## rhombohedral ScAlO3 (scandium aluminate) (No. 161), temperature: 300, grain: 20
HSE06 hybrid DFT results
phonon thermal conductivity along c at 300 K from Boltzmann transport calculations with the HSE06 hybrid functional: 14.90 W/(m·K)

## CaV2O6 (I4mm)
HSE06 hybrid DFT results
theoretical energy band gap: 1.2 eV

## tetragonal cobalt manganese selenide CoMnSe2 (No. 122), temperature: 300
Boltzmann equation in r2SCAN results
mean phonon Γ/ω at 300 K (r2SCAN BTE): 1.00 %
proportion of κL due to wave-like phonon tunnelling at 300 K (Boltzmann equation, r2SCAN): 1.50 %

## Rb2WOF6 (Cm)
BSE on r2SCAN results
O K-edge XLD: 7.60 Mb
BSE core-exciton binding energy of the first O K-edge peak: 5.7 eV

## CuCdAlS3 (Cm)
HSE06 hybrid DFT results
V/N: 21 Å³ per atom

## orthorhombic Ag2 Cu1 P1 Se3 Te1 (001) surface (No. 31)
r2SCAN meta-GGA results
remark: may be polar
γ_surf: 0.2 J/m^2

## tetragonal B1 O4 V1 (No. 82)
DFT (PBEsol) results
net magnetic moment μ: 0.0 μB/atom

## PtTe5 (P21/m), (001) surface
r2SCAN meta-GGA results
γ_surf: 0.1 J/m^2